Calculated properties

SnZnPr in P6_3/mmc; r2SCAN; real part ε_1 of the complex permittivity for 633 nm light 3.0; absorptive part ε_2 of the complex permittivity for 633 nm light 19
Zn3PtCa3 in C2/m; r2SCAN; real part ε_1 of the complex permittivity for 633 nm light -7.9; absorptive part ε_2 of the complex permittivity for 633 nm light 11
Ti4Pd3Zn2 in P-3m1; r2SCAN; real part ε_1 of the complex permittivity for 633 nm light -2.6; absorptive part ε_2 of the complex permittivity for 633 nm light 19
PtZr2Ge in P2_1/m; r2SCAN; real part ε_1 of the complex permittivity for 633 nm light 2.2; absorptive part ε_2 of the complex permittivity for 633 nm light 15
MnNiRhGa in F-43m; r2SCAN; real part ε_1 of the complex permittivity for 633 nm light -0.49; absorptive part ε_2 of the complex permittivity for 633 nm light 17
AlZnAuPd in P4mm; r2SCAN; real part ε_1 of the complex permittivity for 633 nm light -10; absorptive part ε_2 of the complex permittivity for 633 nm light 4.9
SnRh5 in Cmmm; r2SCAN; real part ε_1 of the complex permittivity for 633 nm light -17; absorptive part ε_2 of the complex permittivity for 633 nm light 28
Ni5Ga in Cmmm; r2SCAN; real part ε_1 of the complex permittivity for 633 nm light -11; absorptive part ε_2 of the complex permittivity for 633 nm light 22
Y6Ge2Te3S in C2/m; r²SCAN+rVV10; real part ε_1 of the complex permittivity for 633 nm light 5.4; absorptive part ε_2 of the complex permittivity for 633 nm light 10
RhZrGe in Pnma; r2SCAN; real part ε_1 of the complex permittivity for 633 nm light 4.2; absorptive part ε_2 of the complex permittivity for 633 nm light 21
ZnPd2Ta in P4/mmm; r2SCAN; real part ε_1 of the complex permittivity for 633 nm light -7.2; absorptive part ε_2 of the complex permittivity for 633 nm light 19
Ga2CuPtTi2 in P-6m2; r2SCAN; real part ε_1 of the complex permittivity for 633 nm light 1.2; absorptive part ε_2 of the complex permittivity for 633 nm light 22
Pd4InBi in C2/m; r2SCAN; real part ε_1 of the complex permittivity for 633 nm light -11; absorptive part ε_2 of the complex permittivity for 633 nm light 16
Ta5MnFe4 in P4/mmm; r2SCAN; real part ε_1 of the complex permittivity for 633 nm light 11; absorptive part ε_2 of the complex permittivity for 633 nm light 27
Sn2Ga2Sr in I4/mmm; r2SCAN; real part ε_1 of the complex permittivity for 633 nm light 6.4; absorptive part ε_2 of the complex permittivity for 633 nm light 30
Ga3Cu2Hf2 in C2/m; r2SCAN; real part ε_1 of the complex permittivity for 633 nm light 3.2; absorptive part ε_2 of the complex permittivity for 633 nm light 20